Computed values

- AuCuSn2 (Pnnm), (001) surface, 4.3 Å film: LDA (remark: doubtful: it includes the strain energy of another functional's geometry) γ_surf 1.12 J m-2